DFT results

In1 N4 Sc2 Y1 (#139), (1 0 0) surface plane, 11.6 Å thick layer
functional: r2SCAN meta-GGA
calculated smallest direct gap: 1.351 eV

ZrSeTe (P3m1), sheet, 2 layers
functional: PBE+SOC
remark: doubtful
work function: 4.86 eV

gallium(II) sulfide (#187), 2D sheet, 2-layer stack
functional: PBE+D3(BJ)
mean distance to the nearest neighbour: 2.342 Å
height between the outermost atoms: 12.34 Å
mean spacing of the layers: 7.704 Å

Al4 As1 P3 (#160), (11-20) surface plane, 5.9 Å thick layer
functional: HSE06 hybrid DFT
calculated band gap: 0.96 eV

Al2 Ga2 In1 P5 (#44)
functional: GFN1-xTB (tight binding)
volume: 22.6 Å³ per atom

Si3H, sheet, with F for the outermost H
functional: DFT-LDA
ionization potential: 6.65 eV

Ge1 O4 Si1 (#4), (0 0 1) surface plane, 21.1 Å thick layer
functional: GGA-PBE
electron affinity: 5.15 eV

Bi1 Sb1 Te3 (#160), 2D sheet, 3-layer stack
functional: DFT-LDA
remark: doubtful
electron affinity: 4.73 eV

C2 N4 Nb1 Ta4 W1 (#44)
functional: GGA-PBE
mean distance from W to its 3 nearest neighbours: 2.022 Å

lithium aluminide (#166), neutral missing aluminum atom (V_Al), biaxial ε∥ = +2% on (111), 32 atoms/cell
functional: GGA-PBEsol
density of states within about 0.4 eV of the Fermi level: 0.204 states/eV per atom

ferroelectric LiNbO3 (R3c)
functional: AM05
calculated band gap: 3.45 eV
experiment: optical gap = 3.78 eV (single crystal, indirect, non-reduced crystal, optical absorption)

CdI2-type magnesium chloride, 2D sheet, layer number N = 1
functional: r2SCAN+D3(BJ)
ionization potential: 8.63 eV